formula; case; theory; remark; Hf 4f7/2 core-level shift with respect to the substrate line [eV]; initial-state part of BE(Hf 4f7/2) − BE(substrate Hf 4f7/2) [eV]; final-state component of the Hf 4f7/2 CLS (referenced to the substrate line) [eV]
pristine monoclinic HfO2(-111); "surface Hf atom (bonded to 6 O, and to N of the adsorbate; 1.2 Å below the adsorbate-free surface's top heavy atom) beside reacted SiMe2(NMe2)2 (split into C4H12NSi (on Hf and O) and C2H6N (on Hf)), coverage 0.76 per nm²"; r²SCAN ΔSCF on r²SCAN+rVV10 geometries; "its lab check passed, but had no case like this; other products may be lower; less sure for a transition metal in a compound"; -0.54; -0.53; -0.01